Formula	Symmetry	System	Method	Remark	Theoretical min. direct gap [eV]
Ge2Sb2S2Te3	Cm, no. 8	external pressure of 6 GPa	r²SCAN	doubtful: the gap is so narrow that the bands may be crossed or inverted	0.255
Ge3Hf3N8	P-6	-1% biaxial strain in the (0001) plane	HSE06@PBE	-	2.878
GeSi4C5	R3m, no. 160	-	WC	-	3.307
GeSb2Se2Te2	-	2D sheet, under an in-plane biaxial strain of +1.2%	HSEsol	-	0.784
Cs2Ba2Cl3Br3	P-4m2, no. 115	keeping the Cs2Pb2Cl3Br3 lattice	HSE06@PBE	-	5.324
InAlO3	R32	+2.25% uniaxial strain along [0001], other dimensions held	HSE06@PBE	-	4.346
KNbS3	R3m, no. 160	-	HSE06@PBE	-	2.536
Hf4Se3S5	Cm	Cm order with 50% unlike pairs	PBEsol+D3(BJ)	-	0.406